Computed values

Formula; Symmetry; Case; Method; Near-Fermi-level density of states (DOS, window half-width ≈ 0.4 eV) [states/eV per atom]
alpha-Sn; Fd-3m; neutral interstitial tin, 32-atom cell; r²SCAN; 0.102
La5Sb3; P63/mcm; -; PBEsol; 0.932